We ran MACE-MPA-0 (machine-learned potential) on Ti4Ga3Hg (space group I4/mmm) and found that its elastic modulus C44 is 101.5 GPa, its Poisson's ratio from the Hill-averaged bulk and shear moduli is 0.287, its longitudinal sound speed in the polycrystalline material is 5.256 km s⁻¹, its transverse acoustic velocity vT in polycrystalline form is 2.871 km s⁻¹ and its elastic Debye temperature θD is 374.5 K.
When BaCaZn₂Pb₂ (space group P-3m1) is calculated with PET-OMAD-S (machine-learned potential), the elastic modulus C44 is 25.54 GPa, the Poisson's ratio from the Hill-averaged bulk and shear moduli is 0.230, the longitudinal sound speed in the polycrystalline material is 2.977 km s⁻¹, the transverse acoustic velocity vT in polycrystalline form is 1.763 km s⁻¹ and the elastic Debye temperature θD is 192.3 K.
When Sc₄InGeC₂ (space group P-6m2) is calculated with SevenNet-l3i5 (machine-learned potential), the elastic modulus C44 is 52.07 GPa, the Poisson's ratio from the Hill-averaged bulk and shear moduli is 0.264, the longitudinal sound speed in the polycrystalline material is 5.934 km s⁻¹, the transverse acoustic velocity vT in polycrystalline form is 3.362 km s⁻¹ and the elastic Debye temperature θD is 426.9 K.
We ran SevenNet-l3i5 (machine-learned potential) on LaAu2Zn3 (space group P6/mmm) and found that its elastic modulus C44 is 21.78 GPa, its Poisson's ratio from the Hill-averaged bulk and shear moduli is 0.385, its longitudinal sound speed in the polycrystalline material is 3.441 km s⁻¹, its transverse acoustic velocity vT in polycrystalline form is 1.487 km s⁻¹ and its elastic Debye temperature θD is 184.4 K.
When HfWCu (space group P4/nmm) is calculated with PET-MAD-S 1.6 (machine-learned potential), the elastic modulus C44 is 78.31 GPa, the Poisson's ratio from the Hill-averaged bulk and shear moduli is 0.293, the longitudinal sound speed in the polycrystalline material is 4.259 km s⁻¹, the transverse acoustic velocity vT in polycrystalline form is 2.306 km s⁻¹ and the elastic Debye temperature θD is 303.0 K.
We ran PET-MAD-S 1.6 (machine-learned potential) on BaAuIn3 (space group I4mm) and found that its elastic modulus C44 is 30.47 GPa, its Poisson's ratio from the Hill-averaged bulk and shear moduli is 0.315, its longitudinal sound speed in the polycrystalline material is 3.184 km s⁻¹, its transverse acoustic velocity vT in polycrystalline form is 1.656 km s⁻¹ and its elastic Debye temperature θD is 182.1 K.
When In₄PAs₂Sb (space group P-42m) is calculated with PET-OMAD-S (machine-learned potential), the elastic modulus C44 is 32.68 GPa, the Poisson's ratio from the Hill-averaged bulk and shear moduli is 0.299, the calculated Vickers hardness (empirical relation) is 3.672 GPa, the longitudinal sound speed in the polycrystalline material is 3.941 km s⁻¹, the transverse acoustic velocity vT in polycrystalline form is 2.112 km s⁻¹ and the elastic Debye temperature θD is 228.6 K.
We ran PET-OMat-S (machine-learned potential) on YZnIn₂ (space group P4/mmm) and found that its elastic modulus C44 is 32.85 GPa, its Poisson's ratio from the Hill-averaged bulk and shear moduli is 0.273, its longitudinal sound speed in the polycrystalline material is 3.629 km s⁻¹, its transverse acoustic velocity vT in polycrystalline form is 2.029 km s⁻¹ and its elastic Debye temperature θD is 236.9 K.
When SnZrCl₆ (space group R-3) is calculated with PET-OMAD-S (machine-learned potential), the elastic modulus C44 is 15.04 GPa, the Poisson's ratio from the Hill-averaged bulk and shear moduli is 0.212, the longitudinal sound speed in the polycrystalline material is 2.934 km s⁻¹, the transverse acoustic velocity vT in polycrystalline form is 1.774 km s⁻¹ and the elastic Debye temperature θD is 193.9 K.
We ran PET-OMat-S (machine-learned potential) on ZrCuSn (space group P6₃mc) and found that its elastic modulus C44 is 73.90 GPa, its Poisson's ratio from the Hill-averaged bulk and shear moduli is 0.250, its longitudinal sound speed in the polycrystalline material is 4.801 km s⁻¹, its transverse acoustic velocity vT in polycrystalline form is 2.773 km s⁻¹ and its elastic Debye temperature θD is 343.2 K.
We ran LDA on AgCaCoH₆ (space group F-43m) and found that its elastic modulus C44 is 43.62 GPa, its Poisson's ratio from the Hill-averaged bulk and shear moduli is 0.274, its longitudinal sound speed in the polycrystalline material is 5.190 km s⁻¹, its transverse acoustic velocity vT in polycrystalline form is 2.897 km s⁻¹ and its elastic Debye temperature θD is 480.5 K.
When RbLiCdSe₂ (space group I-4m2) is calculated with PET-MAD-S 1.6+D3(BJ) (machine-learned potential), the elastic modulus C44 is 10.00 GPa, the Poisson's ratio from the Hill-averaged bulk and shear moduli is 0.260, the longitudinal sound speed in the polycrystalline material is 3.121 km s⁻¹, the transverse acoustic velocity vT in polycrystalline form is 1.776 km s⁻¹ and the elastic Debye temperature θD is 197.9 K.
When BaScAu₂ (space group P4/mmm) is calculated with PET-OMat-S (machine-learned potential), the elastic modulus C44 is 19.85 GPa, the Poisson's ratio from the Hill-averaged bulk and shear moduli is 0.334, the longitudinal sound speed in the polycrystalline material is 3.021 km s⁻¹, the transverse acoustic velocity vT in polycrystalline form is 1.507 km s⁻¹ and the elastic Debye temperature θD is 171.5 K.
We ran SevenNet-l3i5 (machine-learned potential) on In2Ga3Sb5 (space group I-4m2) and found that its elastic modulus C44 is 17.72 GPa, its Poisson's ratio from the Hill-averaged bulk and shear moduli is 0.274, its calculated Vickers hardness (empirical relation) is 2.272 GPa, its longitudinal sound speed in the polycrystalline material is 3.005 km s⁻¹, its transverse acoustic velocity vT in polycrystalline form is 1.676 km s⁻¹ and its elastic Debye temperature θD is 174.1 K.
When CaPtGaAl2 (space group I4mm) is calculated with PET-OMat-S (machine-learned potential), the elastic modulus C44 is 38.50 GPa, the Poisson's ratio from the Hill-averaged bulk and shear moduli is 0.321, the longitudinal sound speed in the polycrystalline material is 4.504 km s⁻¹, the transverse acoustic velocity vT in polycrystalline form is 2.314 km s⁻¹ and the elastic Debye temperature θD is 286.4 K.
We ran EAM (force field) on Ag₂Cu₅ (space group I4/mmm) and found that its elastic modulus C44 is 63.88 GPa, its Poisson's ratio from the Hill-averaged bulk and shear moduli is 0.383, its longitudinal sound speed in the polycrystalline material is 4.088 km s⁻¹, its transverse acoustic velocity vT in polycrystalline form is 1.783 km s⁻¹ and its elastic Debye temperature θD is 250.0 K.